Computed values

| Compound | Space group | System | Theory | Remark | Result |
|---|---|---|---|---|---|
| ilmenite cadmium metastannate | - | - | r²SCAN | - | shear modulus G 49 GPa; E-modulus 134 GPa |
| SrAcRh | Pnma | - | r²SCAN | - | K_0 35 GPa |
| LaRuGe | P4/nmm | - | r²SCAN | - | shear modulus G 37 GPa; E-modulus 95 GPa |
| MgSnAsP | I2₁2₁2₁ | bismuth-for-tin substitution | r2SCAN+rVV10, against HSE06's band edges | - | E_C − E_D 0.91 eV; acceptor ionization energy 1.33 eV; min(E_T − E_V, E_C − E_T) for the deepest defect level 0.81 eV |
| La₂Pd₃Au₄ | Fmmm | (101) surface plane | r²SCAN | - | WF 3.61 eV |
| Pt₇SnSi₂ | I4/mmm | (001) surface plane | r²SCAN | on the Pt side of (001), next to Pt | r2SCAN E_act for H₂S_ads dissociation 0.05 eV; final-state energy for H₂S dissociation onto adjacent sites (r2SCAN) -1.89 eV; TS energy for H₂S bond scission calculated with the r2SCAN meta-GGA -0.893 eV |
| Mn4Ir7Ge6 | Im-3m | - | r²SCAN | - | mean formation energy of a set of vacancies 1.35 eV |
| spinel Y2CdSe4 | Fd-3m | - | r²SCAN | - | shear modulus G 20 GPa; E-modulus 53 GPa |